amorphous Si3N4 with 4.3 NH2 and 4.3 NH per nm², reaction N-H* + Hf(MeCp)2Me(OMe) → N-Hf(MeCp)2Me* + MeOH (Hf(MeCp)2Me(OMe) = methoxo(methyl)bis(methylcyclopentadienyl)hafnium) at a full inhibitor layer of acetic acid (bound by AcOH + NH2* → C2H3O2* + NH3; 4.3 per nm²), less one molecule per cell,, 1.16 nm² cell, gas at 10 Pa / transition-state theory on HSE06-D3(BJ)//r2SCAN+rVV10 (remark: not checked against measurements; a spectator ligand has slipped on or left its metal; its edge-sharing tetrahedra may be unusually reactive; one patch of a glass that a learned potential made; the slab has a lower form; with estimated vibrations) / log10 of net reaction events per site per second at 150 °C, disregarding competing reactions: -21.7 / log10 of net reaction events per site per second at 250 °C, disregarding competing reactions: -18.6 / log10 of net reaction events per site per second at 350 °C, disregarding competing reactions: -16.4
amorphous Al2O3 with 7.2 OH per nm², reaction OH* + BuNH2 → C4H10N* + H2O (BuNH2 = butylamine), 1.11 nm² cell, gas at 10 Pa / transition-state theory on ωB97M-V//r2SCAN+rVV10 (remark: r2SCAN+rVV10 missed its lab check on sticking probabilities; one patch of a glass that a learned potential made; the slab has a lower form) / log10 of net reaction events per site per second at 150 °C, disregarding competing reactions: -7.1 / log10 of net reaction events per site per second at 250 °C, disregarding competing reactions: -3.2 / log10 of net reaction events per site per second at 350 °C, disregarding competing reactions: -1.6 / log10 of net reaction events per site per second at 450 °C, disregarding competing reactions: -1.5
bare Cu(111) slab, reaction [C6H6N]* + Hf(MeCp)2Me(OMe) → Me* + [C6H6N]Hf(MeCp)2(OMe) (Hf(MeCp)2Me(OMe) = methoxo(methyl)bis(methylcyclopentadienyl)hafnium) at a full inhibitor layer of aniline (bound by aniline → C6H6N* + ½ H2; 5.4 per nm²), less one molecule per cell,, in-plane cell area 1.48 nm², pressure of the gas 10 Pa / transition-state theory on rev-vdW-DF2//r2SCAN+rVV10 (remark: not checked against measurements; a higher saddle may lie on the way; a surface atom is drawn up, over an unknown barrier; an inhibitor lifts off the surface, over an unknown barrier; from a constrained structure, not a true saddle; the separated products may be too high; with estimated vibrations) / log10 of net reaction events per site per second at 150 °C, disregarding competing reactions: -15.6 / log10 of net reaction events per site per second at 250 °C, disregarding competing reactions: -13.2 / log10 of net reaction events per site per second at 350 °C, disregarding competing reactions: -11.6
wurtzite CoO(0001) with 5.7 bridging OH per nm² (a model of cobalt's native oxide), reaction HfCl4 → HfCl3* + Cl* at a full inhibitor layer of butanethiol (bound by BuSH + OH* → C4H9S* + H2O; 5.7 per nm²), 1.40 nm² cell, gas at 10 Pa / transition-state theory on HSE06-D3(BJ)//r2SCAN+rVV10 (remark: not checked against measurements; a structure isn't fully relaxed; from a constrained structure, not a true saddle; the final products' energy is unknown; with estimated vibrations) / log10 of net reaction events per site per second at 150 °C, disregarding competing reactions: -33.7 / log10 of net reaction events per site per second at 250 °C, disregarding competing reactions: -27.5 / log10 of net reaction events per site per second at 350 °C, disregarding competing reactions: -23.2
amorphous SiO2 with 4.1 OH per nm², reaction O-H* + Hf(MeCp)2Me(OMe) → O-Hf(MeCp)2(OMe)* + CH4 (Hf(MeCp)2Me(OMe) = methoxo(methyl)bis(methylcyclopentadienyl)hafnium) at a full inhibitor layer of bis(dimethylamino)dimethylsilane (bound by SiMe2(NMe2)2 + H* → SiC4H12N* + C2H7N; 2.1 per nm²), 1.45 nm² cell, gas at 10 Pa / transition-state theory on ωB97M-V//r2SCAN+rVV10 (remark: not checked against measurements; one patch of a glass that a learned potential made; the slab has a lower form; with estimated vibrations) / log10 of net reaction events per site per second at 150 °C, disregarding competing reactions: -9.3 / log10 of net reaction events per site per second at 250 °C, disregarding competing reactions: -8.0 / log10 of net reaction events per site per second at 350 °C, disregarding competing reactions: -7.0
clean TiN(100), reaction [CH3O]* + RuCp2 → C5H5* + [CH3O]Ru(C5H5)* (RuCp2 = bis(cyclopentadienyl)ruthenium) at a full inhibitor layer of trimethoxy(propyl)silane (bound by Si(nPr)(OMe)3 → SiC5H13O2* + CH3O*; 1.7 per nm²), less one molecule per cell,, in-plane cell area 1.78 nm², pressure of the gas 10 Pa / transition-state theory on optB88-vdW//r2SCAN+rVV10 (remark: not checked against measurements; from a constrained structure, not a true saddle; the constraint may raise the top; with estimated vibrations) / log10 of net reaction events per site per second at 150 °C, disregarding competing reactions: -30.9 / log10 of net reaction events per site per second at 250 °C, disregarding competing reactions: -24.9 / log10 of net reaction events per site per second at 350 °C, disregarding competing reactions: -20.8
bare Ru(0001) slab, reaction [C6H17N2Si]* + HfCp2Cl2 → Cl* + [C6H17N2Si]Hf(C5H5)2Cl* (HfCp2Cl2 = dichlorobis(cyclopentadienyl)hafnium) at a full inhibitor layer of bis(dimethylamino)dimethylsilane (bound by SiMe2(NMe2)2 → SiC6H17N2* + ½ H2; 1.9 per nm²), in-plane cell area 1.57 nm², pressure of the gas 10 Pa / transition-state theory on optB88-vdW//r2SCAN+rVV10 (remark: not checked against measurements; from a constrained structure, not a true saddle; the product can fall back, so it assumes a further step that takes 1 s; the true top may be higher; with estimated vibrations) / log10 of net reaction events per site per second at 150 °C, disregarding competing reactions: -15.8 / log10 of net reaction events per site per second at 250 °C, disregarding competing reactions: -15.6 / log10 of net reaction events per site per second at 350 °C, disregarding competing reactions: -15.4
a-InGaZnO4 with an OH site density of 6.9 sites/nm², reaction O-[C3H9Si]* + MoO2Cl2 → O-MoO2Cl* + [C3H9Si]Cl at a full inhibitor layer of (dimethylamino)trimethylsilane (bound by SiMe3(NMe2) + H* → SiC3H9* + C2H7N; 3.4 per nm²), less one molecule per cell,, in-plane cell area 1.16 nm², pressure of the gas 10 Pa / transition-state theory on r2SCAN+rVV10 (remark: not checked against measurements; an unconfirmed saddle; one patch of a glass that a learned potential made; other bonds change too; the slab has a lower form; with estimated vibrations) / log10 of net reaction events per site per second at 250 °C, disregarding competing reactions: -5.0 / log10 of net reaction events per site per second at 400 °C, disregarding competing reactions: -3.8 / log10 of net reaction events per site per second at 550 °C, disregarding competing reactions: -3.0
amorphous MoO3 with 4.1 × 10¹⁴ OH/cm² (model of Mo native oxide), reaction [C4H9S]* + MoO2Cl2 → Cl* + [C4H9S]MoO2Cl at a full inhibitor layer of butanethiol (bound by BuSH + OH* → C4H9S* + H2O; 4.1 per nm²), in-plane cell area 1.46 nm², pressure of the gas 10 Pa / transition-state theory on HSE06-D3(BJ)//r2SCAN+rVV10 (remark: not checked against measurements; no saddle was found; one patch of a glass that a learned potential made; the products lie above the transition state; with estimated vibrations) / log10 of net reaction events per site per second at 250 °C, disregarding competing reactions: -12.2 / log10 of net reaction events per site per second at 400 °C, disregarding competing reactions: -8.2 / log10 of net reaction events per site per second at 550 °C, disregarding competing reactions: -5.7
bare Pt(111) slab, reaction [C4H9S]* + MoO2Cl2 → Cl* + [C4H9S]MoO2Cl at a full inhibitor layer of butanethiol (bound by BuSH → C4H9S* + ½ H2; 5.4 per nm²), in-plane cell area 1.67 nm², pressure of the gas 10 Pa / transition-state theory on r2SCAN+rVV10 (remark: not checked against measurements; from a constrained structure, not a true saddle; the top may be a constrained point on the way into the layer; with estimated vibrations) / log10 of net reaction events per site per second at 250 °C, disregarding competing reactions: -11.5 / log10 of net reaction events per site per second at 400 °C, disregarding competing reactions: -9.1 / log10 of net reaction events per site per second at 550 °C, disregarding competing reactions: -7.4
a-HfO2 with an OH site density of 6.7 sites/nm², reaction O-H* + HfCp(OMe)3 → O-Hf(OMe)3* + CpH (HfCp(OMe)3 = (cyclopentadienyl)trimethoxohafnium), in-plane cell area 1.19 nm², pressure of the gas 10 Pa / transition-state theory on rev-vdW-DF2//r2SCAN+rVV10 (remark: this method missed its lab check on sticking probabilities; one patch of a glass that a learned potential made; with estimated vibrations) / log10 of net reaction events per site per second at 150 °C, disregarding competing reactions: 2.8 / log10 of net reaction events per site per second at 250 °C, disregarding competing reactions: 4.0 / log10 of net reaction events per site per second at 350 °C, disregarding competing reactions: 3.0 / log10 of net reaction events per site per second at 450 °C, disregarding competing reactions: 1.6
bare W(110) slab, reaction [C5H7O2]* + AlMe2(OiPr) → Me* + [C5H7O2]AlMe(OiPr)* (AlMe2(OiPr) = isopropoxodimethylaluminium) at a full inhibitor layer of acetylacetone (enol) (bound by Hacac → C5H7O2* + ½ H2; 2.7 per nm²), in-plane cell area 1.48 nm², pressure of the gas 10 Pa / transition-state theory on r2SCAN+rVV10 (remark: not checked against measurements; from a constrained structure, not a true saddle; the product can fall back, so it assumes a further step that takes 1 s; with estimated vibrations) / log10 of net reaction events per site per second at 150 °C, disregarding competing reactions: -7.2 / log10 of net reaction events per site per second at 250 °C, disregarding competing reactions: -8.8 / log10 of net reaction events per site per second at 350 °C, disregarding competing reactions: -9.9
a-TiO2 with an OH site density of 4.1 sites/nm², reaction Ru(tmm)(CO)3 → Ru(tmm)(CO)2* + CO (Ru(tmm)(CO)3 = tricarbonyl(trimethylenemethane)ruthenium) at a full inhibitor layer of pyridine (bound by pyridine + H* → C5H6N*; 1.4 per nm²), in-plane cell area 1.46 nm², pressure of the gas 10 Pa / transition-state theory on optB88-vdW//r2SCAN+rVV10 (remark: not checked against measurements; an unconfirmed saddle; one patch of a glass that a learned potential made; the reference layer relaxed to a lower form; the separated products may be too high; with estimated vibrations) / log10 of net reaction events per site per second at 150 °C, disregarding competing reactions: -11.1 / log10 of net reaction events per site per second at 250 °C, disregarding competing reactions: -9.1 / log10 of net reaction events per site per second at 350 °C, disregarding competing reactions: -7.8
disordered RuO2 layer on Ru(0001), with 3.8 OH per nm² (a model of ruthenium's native oxide), reaction O-H* + Ru(tmm)(CO)3 → O-Ru(CO)3(tmm·H)* (Ru(tmm)(CO)3 = tricarbonyl(trimethylenemethane)ruthenium) at a full inhibitor layer of bis(dimethylamino)dimethylsilane (bound by SiMe2(NMe2)2 + H* → SiC4H12N* + C2H7N; 1.9 per nm²), less one molecule per cell,, in-plane cell area 1.57 nm², pressure of the gas 10 Pa / transition-state theory on rev-vdW-DF2//r2SCAN+rVV10 (remark: not checked against measurements; from a constrained structure, not a true saddle; its electronic state is in doubt; one patch of a glass that a learned potential made; other bonds change too; the product can fall back, so it assumes a further step that takes 1 s; the true top may be higher; with estimated vibrations) / log10 of net reaction events per site per second at 150 °C, disregarding competing reactions: -5.6 / log10 of net reaction events per site per second at 250 °C, disregarding competing reactions: -7.2 / log10 of net reaction events per site per second at 350 °C, disregarding competing reactions: -8.3